Ba2Pt3AuSn4 (#115) by HSEsol+SOC => electronic density of states near the Fermi level (within about 0.2 eV) 0.391 states/eV per atom
ScBiS (#129) by optPBE-vdW (remark: doubtful: the k-mesh, or the interpolation on it, may be too coarse) => electronic density of states near the Fermi level (within about 0.2 eV) 0.128 states/eV per atom
TiAu4 (I4/m), +2% biaxial strain in the (001) plane, other dimensions held by hybrid DFT (HSE06) (remark: doubtful: the average over energy may be far from the value at the Fermi level itself, and can even change the other way) => electronic density of states near the Fermi level (within about 0.2 eV) 0.321 states/eV per atom
Zr2SiC (#194), -0.5% biaxial strain in the (0001) plane by r²SCAN-L => electronic density of states near the Fermi level (within about 0.2 eV) 0.376 states/eV per atom
PdSn3P4 (I-42m) by DFT (r2SCAN) => electronic density of states near the Fermi level (within about 0.2 eV) 0.060 states/eV per atom
AuCu2Al (F-43m) by DFT (r2SCAN) => electronic density of states near the Fermi level (within about 0.2 eV) 0.249 states/eV per atom, average electron speed at the Fermi level 12.84 10⁵ m/s, energy relative to the P4/mmm phase 5.25 meV/atom
NbMoS4, nanosheet by DFT (PBEsol) => electronic density of states near the Fermi level (within about 0.2 eV) 0.523 states/eV per atom
A15 triniobium aluminide, at 1.5 GPa by HISS => electronic density of states near the Fermi level (within about 0.2 eV) 1.220 states/eV per atom